Compound, Space group, Theory, Result, measured
Ge2 Sb1 Sn1, No. 12, r2SCAN+rVV10, volumetric mass density 6.22 g cm⁻³; E_hull (compound itself excluded from the hull) 41 meV per atom; atomization energy per atom 3.56 eV atom⁻¹; electronic DOS g(E_F) 0.24 per eV per atom, -
Bi1 F1 Ni1 O2, No. 74, r2SCAN+rVV10, volumetric mass density 8.58 g cm⁻³; E_hull (compound itself excluded from the hull) 45 meV per atom; atomization energy per atom 4.46 eV atom⁻¹, -
Au4 La2 O2 Ti1, No. 139, r2SCAN+rVV10, volumetric mass density 11.93 g cm⁻³; E_hull (compound itself excluded from the hull) 65 meV per atom; atomization energy per atom 5.55 eV atom⁻¹; electronic DOS g(E_F) 0.44 per eV per atom, -
Ag2 As1 In1, No. 25, r2SCAN+rVV10, volumetric mass density 7.36 g cm⁻³; E_hull (compound itself excluded from the hull) 143 meV per atom; atomization energy per atom 3.05 eV atom⁻¹; electronic DOS g(E_F) 0.35 per eV per atom, -
Hf3 O8 V2, No. 10, r2SCAN, volumetric mass density 8.32 g cm⁻³; atomization energy per atom 7.16 eV atom⁻¹; electronic DOS g(E_F) 0.053 per eV per atom, -
Ge1 O4 Sn1, No. 13, r2SCAN+rVV10, volumetric mass density 6.75 g cm⁻³; E_hull (compound itself excluded from the hull) 50 meV per atom; atomization energy per atom 5.03 eV atom⁻¹, -
Fe1 La2 S4, No. 55, r2SCAN+rVV10, volumetric mass density 4.67 g cm⁻³; E_hull (compound itself excluded from the hull) 127 meV per atom; atomization energy per atom 5.51 eV atom⁻¹, "Fe1 La2 S4 (monoclinic superstructure): density 4.98 g/cm³ (X-ray density, X-ray diffraction)"
Mg2 O4 Ta1, No. 8, r2SCAN, volumetric mass density 6.18 g cm⁻³; E_hull (compound itself excluded from the hull) 88 meV per atom; atomization energy per atom 6.16 eV atom⁻¹, -